Simulation summary

- Pb2SnSe2Te (P-3m1), +3% biaxial strain in the (10-10) plane: DFT (PBEsol) volume 30.2 Å^3/atom
- Heusler TaCo2Ga, -2.4% biaxial strain in the (001) plane: DFT (r2SCAN) (remark: without LO-TO splitting) top zone-centre optical mode 250 cm^-1
- K2ThCu2S4 (C2/m), +0.5% biaxial strain in the (100) plane: DFT (PBEsol) volume 22.5 Å^3/atom
- Zr2TiS3H3I3 (Cm): MACE-MPA-0+D3(BJ) (machine-learned potential) B0 45 GPa